DFT results

Q: What does r²SCAN+DMFT at 600 K with a fixed double counting, paramagnetic give for monoclinic Bi5Ru2O12 [No. 12] (double counting: fixed, bands: r2scan, kelvin: 600)?
A: The DMFT gap in the paramagnetic phase is 0.0 eV and the largest instantaneous local magnetic moment along one axis from DMFT is 1.84 Bohr magnetons.

Q: What does PBEsol+DMFT at 600 K with a fixed double counting, paramagnetic give for Hf2Mo2C3 [R-3m] (double counting: fixed, bands: pbesol, kelvin: 600)?
A: The DMFT gap in the paramagnetic phase is 0.0 eV, the effective mass enhancement from dynamical mean-field theory is 1.07, the DMFT Sommerfeld coefficient Cel/T per formula unit is 7.4 mJ/(mol K²), the DMFT local moment m_loc on long timescales is 0.09 Bohr magnetons and the instantaneous on-site magnetic moment m_inst (DMFT) is 1.758 Bohr magnetons.